First-principles data

Ga2Si in P2/c by DFT-r2SCAN → net spin moment 0.00 μB per atom
Cu3Mo in P-1 by DFT-r2SCAN → mass per unit volume 9.47 g/cc, energy above the convex hull of competing phases 44 meV/atom, E_coh per atom 4.28 eV atom⁻¹
Be2SiC2 in P63mc by r2SCANh → computed band gap 2.93 eV
ordered W0.8Mo0.2 (100) surface in I4/m by DFT-r2SCAN → workfunction 3.99 eV
MnNbP2O6 in P1 by r2SCAN+U+rVV10 → net spin moment 0.00 μB per atom
TaZrN3 in P6/mmm by DFT-r2SCAN → volume per atom 15.1 Å3/atom
InMoN2 in C2/m by r2SCAN+rVV10 → net spin moment 0.00 μB per atom
Sr3Cu2O4 in C2/c by DFT-r2SCAN → net spin moment 0.00 μB per atom
AlAuCaO4 in P21/c by DFT-r2SCAN → computed minimum direct band gap 1.74 eV
SnTeS4 in P2/c by r2SCAN+rVV10 → volume per atom 24.0 Å3/atom
MnCrOF2 in P-1 by r2SCAN+U → formation energy per atom -2.44 eV atom⁻¹
Ca3SnO4 in P21/m by DFT-r2SCAN → mass per unit volume 4.05 g/cc, energy above the convex hull of competing phases 75 meV/atom, E_coh per atom 5.34 eV atom⁻¹